DFT results

InGaZnO₄ (amorphous, low density, 5.24 g/cm³), Zn atom (bonded to 4 O; 3.37 Å from the defect) at an O vacancy holding one H (charge +1; as H on metal; the missing O was bonded to 2 Ga and 1 Zn; nearest metals Ga at 1.7 Å, Ga at 1.8 Å, Zn at 3.4 Å, Ga at 3.9 Å and In at 3.9 Å) | LAK on r2SCAN geometries (remark: such values missed their lab check; a learned potential made the glass) | ⁶⁷Zn quadrupolar coupling constant C_Q: 22.9 MHz
Si₀.₅Ge₀.₅(100)-(2×1), with one F on each dimer atom, etch step (*Ge)(*GeF)(*Si)SiF → the surface without it + SiF2(g) (SiF2 leaving, with its neighbour's F), site with one Si atom initially bonded to one F (1.59 Å), one Si (2.36 Å) and two Ge (2.39, 2.47 Å), 1.22 nm² surface cell | HSE06-D3(BJ)//r2SCAN+rVV10 (remark: not checked against measurements; one random arrangement of the alloy) | reaction energy to separated products at the most favourable site found: 3.27 eV
quartz (O₂Si) (No. 154), nearest-neighbor V_O–V_O pair, charge -1, spin 1/2, about C2 symmetry, nucleus: O with 2 Si at 1.59 to 1.66 Å, 3.27 Å from the atom with the most spin, mean of 2 alike | PBEsol on HSE06 geometries | isotropic ¹⁷O hyperfine constant A_iso: -18.5 MHz | anisotropic ¹⁷O hyperfine coupling constant b (A∥ = a + 2b): -1.05 MHz | e²qQ/h for ¹⁷O: -5.27 MHz | local spin population from Voronoi analysis: 0.010 electrons
hydrogenated amorphous silicon carbonitride (SiCN:H) with 39% H (modelled as Si36N22C28H54), reaction Si-CH3 + NH3 → Si-NH2 + CH4 of one molecule with one Si-CH3 bond, at one 1.85 Å bond picked for a low product, with the attacked Si bonded to 2 N and 2 C, and the leaving C to 3 H and 1 Si at angles of 108°, 110° and 114° to the bond, before the molecule comes | r2SCAN+rVV10 (remark: the glass is a bond-switching model) | atoms-in-molecules (AIM) charge on the Si undergoing attack: 2.96 e | q_Bader(leaving C): -0.75 e
H/Si(111) (1 ML, one H on each top Si), O atom (in OH; bonded to H, and to Si of the surface; one of 2 alike) of reacted H2O2 (split into 2 × OH (on Si)), coverage 0.87 × 10¹⁴ cm⁻² | PBEsol ΔSCF on r2SCAN+rVV10 geometries (remark: not checked against measurements; other products may be lower) | O 1s core-level shift (CLS) referenced to the O with H and O as bonded neighbors in isolated gas-phase H₂O₂: -4.31 eV
the reaction CH3C(C)CHCC* → CH3C(C)CHC* + C* on Ru(0001) | harmonic transition-state theory on r2SCAN+rVV10//rev-vdW-DF2 (remark: the same calculation in rev-vdW-DF2 missed its lab check on barriers) | base-10 logarithm of the forward reaction rate constant in s⁻¹ at 200 °C: 0.1 | base-10 logarithm of the forward reaction rate constant in s⁻¹ at 300 °C: 2.4 | base-10 logarithm of the forward reaction rate constant in s⁻¹ at 400 °C: 4.0 | log10 of the reverse rate coefficient in s⁻¹ per surface site at 300 °C, for unit coverages of the reacting species: -3.4
*MoO₂Cl₂ → *MoOCl₂ + *O on Mo(110) predosed with chlorine to 5.3 atoms nm⁻², surface cell area 1.12 nm² | harmonic transition-state theory on RPBE//rev-vdW-DF2 (remark: the layer rearranges into a higher form than its reference, and a lower one may exist; may be too fast, as any rise to the separated fragments isn't counted) | log10 of the unblocked reaction probability per gas-surface encounter at 300 °C (no blocking by the layer): 0.0
reactant complex of the gas-phase insertion WH2Cp2 + SiH2 → WH(SiH3)Cp2, calculated as a singlet | ωB97X-D3(BJ) | W-H bond length (bond that breaks during the reaction): 1.74 Å | Mayer bond order of the W–H bond broken in the reaction: 0.61 | tungsten–silicon distance for the bond that the reaction forms: 2.97 Å | bond order (Mayer) of the W–Si bond formed on going from reactants to products: 0.52 | silicon–hydrogen distance for the bond that the reaction forms: 1.80 Å | bond order (Mayer) of the Si–H bond formed on going from reactants to products: 0.31
HfO₂ in the antipolar orthorhombic phase, space group Pbca (No. 61), on a (011) polar-phase template at +1% epitaxial strain, each phase in its own minimum-energy orientation | r2SCAN+rVV10 (remark: not checked against measurements) | smallest pseudocubic lattice constant: 4.993 Å | pseudocubic lattice parameter bpc, with apc ≤ bpc ≤ cpc: 5.057 Å | long-axis lattice parameter of the pseudocubic cell: 5.283 Å
alpha-Al₂O₃ (No. 167), Y_Al center, neutral defects, 1 × 10²⁰ cm⁻³, 300 K, RTA | HSE06 (partly with r2SCAN force constants) + T-matrix and Boltzmann transport (remark: the same calculation in r2SCAN missed its lab check) | phonon frequency at 50% cumulative lattice thermal conductivity: 4.7 THz | phonon mean free path (MFP) at which cumulative κ reaches 50% of the total: 39 nm
clean Cu(111), C atom (bonded to H and 2 C; one of 5 alike) of intact adsorbed PhSH, coverage 1.14 × 10¹⁴ cm⁻² | r2SCAN ΔSCF on r2SCAN+rVV10 geometries (remark: its lab check passed, but had no case like this) | C 1s core-electron binding energy (CEBE) from EF on a scale anchored to one measured line: 284.58 eV
Al (No. 225), oxygen atoms inserted at random interstitial positions, 2.9 defects per 100 lattice sites | GGA-PBEsol | density: 2.77 g/cm^3 | ΔV/V0 vs. the defect-free crystal with equal site count (uncertainty ≥ 0.5 percentage points): 1.4 %
amorphous gallium zinc oxide with an atomic Ga:Zn ratio of 1:1, O atom (neighbours Ga at 1.83 Å (which has 4 O), Ga at 1.92 Å (5 O), Zn at 1.93 Å (5 O)), defect-free, melt-quenched sample 1 | LAK ΔSCF on r2SCAN geometries (remark: not checked against measurements; a learned potential made the glass) | core-electron binding energy shift ΔCEBE of O 1s from the O mean in the defect-free film: -0.26 eV
acac loss from adsorbed Zn(C₂H₅)(acac), giving Zn(C₂H₅)* + acac*, on Ir(111), acac: acetylacetonate | optB88-vdW//rev-vdW-DF2 (remark: the same calculation in rev-vdW-DF2 missed its lab check) | activation energy from the adsorbed reactant: 0.47 eV | apparent activation energy relative to the gas-phase reactant: -2.05 eV
gas-phase dissociation BH(OMe)2 → BH(OMe) + OCH3 | CCSD(T)//ωB97X-D3(BJ) (remark: not checked against measurements) | BDE at 0 K: 5.85 eV
Pt(CH₃)(CO)/PtSi(011), Si-terminated, axes b < a < c | rev-vdW-DF2 (remark: this method missed its lab check; a pose with a barely broken bond is lower; some starts fell apart, so it may be short-lived) | E_form using solid Pt and CH₄, H₂O and H₂ gases as references: 1.84 eV